First-principles data

orthorhombic SiOF₂ (Pnna, No. 52) | r2SCAN+rVV10 | density of states effective mass for electrons: 0.64 m_e | CB effective density of states at 300 K: 1.3e+19 cm^-3 | CB1–CB2 separation: 0.64 eV | hole effective mass m_h*: 10 m_e | valence-band density-of-states effective mass: 10 m_e | N_v at 300 K: 8.2e+20 cm^-3
monoclinic BaCoTeO₅ (C2/c, No. 15) | r2SCAN+U | density of states effective mass for electrons: 0.49 m_e | CB effective density of states at 300 K: 8.6e+18 cm^-3 | CB1–CB2 separation within the CBM spin channel: 1.09 eV | hole effective mass m_h*: 13 m_e | valence-band density-of-states effective mass: 11 m_e | N_v at 300 K: 8.8e+20 cm^-3
monoclinic TeOF₂ (P2₁, No. 4) | r2SCAN+rVV10 | density of states effective mass for electrons: 2.1 m_e | CB effective density of states at 300 K: 7.5e+19 cm^-3 | CB1–CB2 separation: 0.22 eV | hole effective mass m_h*: 2.7 m_e | valence-band density-of-states effective mass: 3.6 m_e | N_v at 300 K: 1.7e+20 cm^-3
triclinic P₂N₇H₁₂Cl (P1̄, No. 2) | r2SCAN+rVV10 | density of states effective mass for electrons: 0.49 m_e | CB effective density of states at 300 K: 8.7e+18 cm^-3 | CB1–CB2 separation: 1.21 eV | hole effective mass m_h*: 4.3 m_e | valence-band density-of-states effective mass: 5.9 m_e | N_v at 300 K: 3.6e+20 cm^-3
monoclinic Cu₂HgSiSe₂S₂ (C2, No. 5) | r2SCAN | density of states effective mass for electrons: 0.13 m_e | CB effective density of states at 300 K: 1.1e+18 cm^-3 | CB1–CB2 separation: 1.61 eV | hole effective mass m_h*: 0.74 m_e | valence-band density-of-states effective mass: 1.2 m_e | N_v at 300 K: 3.5e+19 cm^-3
orthorhombic MgS (Pmmn, No. 59) | r2SCAN | density of states effective mass for electrons: 0.31 m_e | CB effective density of states at 300 K: 4.3e+18 cm^-3 | CB1–CB2 separation: 0.45 eV | hole effective mass m_h*: 2.1 m_e | valence-band density-of-states effective mass: 5.2 m_e | N_v at 300 K: 3e+20 cm^-3
orthorhombic Y₂HfS₅ (Cmcm, No. 63) | r2SCAN+rVV10 | density of states effective mass for electrons: 1.0 m_e | CB effective density of states at 300 K: 2.6e+19 cm^-3 | CB1–CB2 separation: 0.22 eV | hole effective mass m_h*: 0.75 m_e | valence-band density-of-states effective mass: 1.8 m_e | N_v at 300 K: 5.9e+19 cm^-3
monoclinic K₂SrMgBr₆ (P2₁/c, No. 14) | r2SCAN+rVV10 | density of states effective mass for electrons: 0.34 m_e | CB effective density of states at 300 K: 5e+18 cm^-3 | CB1–CB2 separation: 0.47 eV | hole effective mass m_h*: 7.2 m_e | valence-band density-of-states effective mass: 11 m_e | N_v at 300 K: 9.6e+20 cm^-3
trigonal KYMo₂O₈ (P3̄m1, No. 164) | r2SCAN | density of states effective mass for electrons: 3.3 m_e | CB effective density of states at 300 K: 1.5e+20 cm^-3 | CB1–CB2 separation: 0.00 eV | hole effective mass m_h*: 3.9 m_e | valence-band density-of-states effective mass: 11 m_e | N_v at 300 K: 9.1e+20 cm^-3
monoclinic La₂NiMnO₆ (C2/m, No. 12) | r2SCAN+U | density of states effective mass for electrons: 0.84 m_e | CB effective density of states at 300 K: 1.9e+19 cm^-3 | CB1–CB2 separation within the CBM spin channel: 1.31 eV | energy separation to the opposite-spin conduction band minimum: 1.04 eV | hole effective mass m_h*: 0.84 m_e | valence-band density-of-states effective mass: 1.1 m_e
monoclinic TlAgFeCl₅ (C2/c, No. 15) | r2SCAN+U+rVV10 | density of states effective mass for electrons: 17 m_e | CB effective density of states at 300 K: 1.8e+21 cm^-3 | CB1–CB2 separation within the CBM spin channel: 0.00 eV | hole effective mass m_h*: 3.0 m_e | valence-band density-of-states effective mass: 5.2 m_e | N_v at 300 K: 3e+20 cm^-3
PbSiH2F8 (C2/m) | r2SCAN+rVV10 | density of states effective mass for electrons: 3.0 m_e | CB effective density of states at 300 K: 1.3e+20 cm^-3 | CB1–CB2 separation: 1.81 eV | hole effective mass m_h*: 1.3 m_e | valence-band density-of-states effective mass: 5.6 m_e | N_v at 300 K: 3.4e+20 cm^-3
Ag2TeSeS2 (Cc) | r2SCAN+rVV10 | density of states effective mass for electrons: 0.56 m_e | CB effective density of states at 300 K: 1e+19 cm^-3 | CB1–CB2 separation: 0.50 eV | hole effective mass m_h*: 1.6 m_e | valence-band density-of-states effective mass: 3.1 m_e | N_v at 300 K: 1.4e+20 cm^-3
BaSbF7 (P-1) | r2SCAN | density of states effective mass for electrons: 0.90 m_e | CB effective density of states at 300 K: 2.1e+19 cm^-3 | CB1–CB2 separation: 0.73 eV | hole effective mass m_h*: 3.4 m_e | valence-band density-of-states effective mass: 11 m_e | N_v at 300 K: 8.6e+20 cm^-3
triclinic CsC₂N₇O₆ (P1̄, No. 2) | r2SCAN | density of states effective mass for electrons: 11 m_e | CB effective density of states at 300 K: 8.9e+20 cm^-3 | CB1–CB2 separation: 0.01 eV | hole effective mass m_h*: 29 m_e | valence-band density-of-states effective mass: 15 m_e | N_v at 300 K: 1.5e+21 cm^-3
trigonal Cs₃BaPb₂Cl₉ (P3̄m1, No. 164) | r2SCAN+rVV10 | density of states effective mass for electrons: 0.59 m_e | CB effective density of states at 300 K: 1.1e+19 cm^-3 | CB1–CB2 separation: 0.13 eV | hole effective mass m_h*: 0.68 m_e | valence-band density-of-states effective mass: 0.62 m_e | N_v at 300 K: 1.2e+19 cm^-3
orthorhombic NaHgAuS₂ (Pccm, No. 49) | r2SCAN+rVV10 | density of states effective mass for electrons: 0.52 m_e | CB effective density of states at 300 K: 9.4e+18 cm^-3 | CB1–CB2 separation: 0.05 eV | hole effective mass m_h*: 0.78 m_e | valence-band density-of-states effective mass: 1.2 m_e | N_v at 300 K: 3.3e+19 cm^-3
monoclinic Na₂MnP₅O₁₅ (P2₁/m, No. 11) | r2SCAN+U | density of states effective mass for electrons: 20 m_e | CB effective density of states at 300 K: 2.3e+21 cm^-3 | CB1–CB2 separation within the CBM spin channel: 0.00 eV | hole effective mass m_h*: 23 m_e | valence-band density-of-states effective mass: 18 m_e | N_v at 300 K: 1.9e+21 cm^-3
tetragonal K₂Li₂TiSe₄ (I4̄2m, No. 121) | r2SCAN+rVV10 | density of states effective mass for electrons: 2.8 m_e | CB effective density of states at 300 K: 1.2e+20 cm^-3 | CB1–CB2 separation: 0.01 eV | hole effective mass m_h*: 2.7 m_e | valence-band density-of-states effective mass: 8.0 m_e | N_v at 300 K: 5.7e+20 cm^-3
monoclinic BiSb₃Se₆ (P2₁/m, No. 11) | r2SCAN+rVV10 | density of states effective mass for electrons: 0.37 m_e | CB effective density of states at 300 K: 5.5e+18 cm^-3 | CB1–CB2 separation: 0.18 eV | hole effective mass m_h*: 0.71 m_e | valence-band density-of-states effective mass: 1.2 m_e | N_v at 300 K: 3.3e+19 cm^-3
trigonal AlSiAsSe (P3m1, No. 156) | r2SCAN+rVV10 | density of states effective mass for electrons: 1.4 m_e | CB effective density of states at 300 K: 4.1e+19 cm^-3 | CB1–CB2 separation: 0.43 eV | hole effective mass m_h*: 0.43 m_e | valence-band density-of-states effective mass: 0.81 m_e | N_v at 300 K: 1.8e+19 cm^-3
rhombohedral Te₂Se (R3m, No. 160) | r2SCAN+rVV10 | density of states effective mass for electrons: 0.58 m_e | CB effective density of states at 300 K: 1.1e+19 cm^-3 | CB1–CB2 separation: 0.51 eV | hole effective mass m_h*: 0.41 m_e | valence-band density-of-states effective mass: 2.3 m_e | N_v at 300 K: 8.7e+19 cm^-3
triclinic RbSnSeS₂ (P1̄, No. 2) | r2SCAN+rVV10 | density of states effective mass for electrons: 0.78 m_e | CB effective density of states at 300 K: 1.7e+19 cm^-3 | CB1–CB2 separation: 0.69 eV | hole effective mass m_h*: 1.8 m_e | valence-band density-of-states effective mass: 2.3 m_e | N_v at 300 K: 8.6e+19 cm^-3
triclinic C₃₀H₂₂N₂S₆ (P1̄, No. 2) | r2SCAN+rVV10 | density of states effective mass for electrons: 2.1 m_e | CB effective density of states at 300 K: 7.7e+19 cm^-3 | CB1–CB2 separation: 1.41 eV | hole effective mass m_h*: 3.6 m_e | valence-band density-of-states effective mass: 3.4 m_e | N_v at 300 K: 1.6e+20 cm^-3